Q: What does rev-vdW-DF2 give for the SiIN(CH₃)₂/HfSi(210) adsorption system (Si-terminated surface, crystal axes chosen so that b < c < a) (remark: some starts fell apart, so it may be short-lived)?
A: The shortest bond from adsorbate N to surface Hf is 2.43 Å, the shortest bond from adsorbate Si to surface Hf is 2.55 Å, the shortest bond from adsorbate Si to surface Si is 2.75 Å, the shortest bond from adsorbate I to surface Hf is 3.02 Å, the longest C-N bond length within the adsorbate is 1.49 Å and the N-Si bond length within the adsorbate is 1.85 Å.

Q: What does ωB97M-V//ωB97X-D3(BJ) give for the gas-phase dissociation YH(NHMe)2⁻ → Y(NHMe)2 + H⁻ (remark: not checked against measurements)?
A: The dissociation energy at 0 K is 2.66 eV.

Task: estimate the ωB97M-V//PBE0-D3(BJ) result for the gas-phase reaction SiF2I2 → SiF2 + I2 (remark: this method missed its lab check on main-group barriers; spin-contaminated).
Answer: activation enthalpy at 298 K (one step) 335.4 kJ/mol

Q: What does transition-state theory on HSE06-D3(BJ)//r2SCAN+rVV10 give for the reaction O-Hf(OMe)3* → O-HfH(OMe)2* + H2C=O (β-hydride elimination; following O-H* + Hf(OMe)4 → O-Hf(OMe)3* + MeOH; the grafted Hf is bonded to one O and one OH of the surface) on alpha-cristobalite SiO₂ (101) surface, single silanol coverage 4.9 /nm² (1.63 nm² supercell) (remark: not checked against measurements; the products lie above the transition state; the saddle may be that of another motion)?
A: The log10 of the rate constant of crossing the barrier in s⁻¹ (100 °C) is -20.2, the log10 of the rate constant of crossing the barrier in s⁻¹ (200 °C) is -13.2, the log10 of the rate constant of crossing the barrier in s⁻¹ (300 °C) is -8.7 and the log10 of the rate constant of crossing the barrier in s⁻¹ (400 °C) is -5.5.

Q: What does rev-vdW-DF2 give for SiHI on Si-terminated RhSi(011) (MnP prototype, axes b < a < c)?
A: The net Bader charge on the adsorbate is 0.39 e, the work function change on adsorption (one adsorbate per 1.58 nm²) is -0.14 eV and the highest harmonic wavenumber of the adsorbate is 2085 cm-1.

Task: estimate the PBE0-D3(BJ)/SMD//B3LYP-D4 with 12 explicit outer waters result for the reaction [Cu(H₂O)₆]²⁺ + H₃SiO₄⁻ ⇌ [Cu(H₃SiO₄)(H₂O)₅]⁺ + H₂O in aqueous solution (ligand, in any protonation state: silicate) (remark: the same calculation in ωB97M-V/SMD missed its lab check; the method's mean absolute error on like measurements is 2.2 log units).
Answer: log10 of the binding constant at 25 °C 5.8

Q: What does HSE06 on r2SCAN geometries give for an In atom (bonded to 5 O; 2.00 Å from the defect) at an O vacancy (charge +2; the missing O was bonded to 1 In and 3 Zn; nearest metals In at 2.0 Å, Zn at 2.4 Å, Zn at 2.4 Å, Zn at 2.5 Å and Zn at 3.1 Å) in In-Ga-Zn oxide (amorphous, 1:1:4 metal atomic ratio) (remark: such values missed their lab check, which had only other elements; a learned potential made the glass)?
A: The quadrupole coupling C_Q of ¹¹⁵In is 111 MHz.

Q: What does r2SCAN ΔSCF give for an O atom (neighbours Ga at 1.84 Å (which has 4 O), In at 2.11 Å (5 O), In at 2.21 Å (6 O); 2.57 Å from the defect) at an O vacancy (charge 0; the missing O was bonded to 2 In and 2 Ga; nearest metals Ga at 1.8 Å, In at 1.9 Å, Ga at 2.2 Å, In at 2.7 Å and Ga at 3.3 Å) in amorphous In-Ga oxide (In:Ga = 3:1) (remark: not checked against measurements; a learned potential made the glass; it may ionize in a larger cell)?
A: The core-level O 1s binding-energy shift (relative to its element's mean in the defect-free film) is 0.12 eV.

Task: estimate the PBEsol on r2SCAN+rVV10 geometries result for a substrate-free ultrathin film of anatase-type TiO₂ (parent space group I41/amd, (101) orientation, 4 cation layers) ((2×1) cell, 1 H₂O(ads)/39 Å² on each side) (remark: the same calculation in r2SCAN+rVV10 missed its lab check).
Answer: surface energy (mean of both faces, relative to the crystal and free H2O at 0 K) 0.23 J/m2 and energy change from the bare film (per H2O taken up, negative if favorable) -0.846 eV

Q: What does ωB97M-V//ωB97X-D3(BJ) give for the Be + Br dissociation channel of the isolated BeBr molecule (remark: not checked against measurements)?
A: The bond dissociation energy at 0 K is 3.02 eV.

Q: What does r2SCAN give for an O atom (bonded to 1 In, 1 Ga and 2 Zn; 3.96 Å from the defect) at interstitial H (charge +1; as a hydroxyl; nearest metals Ga at 2.3 Å, Ga at 2.6 Å, In at 2.8 Å, In at 3.1 Å and In at 3.1 Å) in amorphous InGaZnO4 (cooled at 3 K/ps) (remark: such values missed their lab check; a learned potential made the glass)?
A: The quadrupole coupling C_Q of ¹⁷O is 3.51 MHz and the field-gradient asymmetry η is 0.56.

Task: estimate the r2SCAN result for the •Si≡Si3 defect near the HfO₂/Si(001) interface (0.6 Å into the Si from interface 1, the upper (001) face of Si against HfO2, total charge +1, reaction: Si-H + H in a bond of the channel → bare Si + H2) (remark: one path at one site in one model; the same calculation in HSE06 missed its lab check).
Answer: energy of the initial state relative to the neutral dangling bond alone, H2 in the gas and a hole at the valence edge of Si -0.29 eV, energy of the transition state relative to the neutral dangling bond alone, H2 in the gas and a hole at the valence edge of Si 2.08 eV and energy of the final state relative to the neutral dangling bond alone, H2 in the gas and a hole at the valence edge of Si 0.33 eV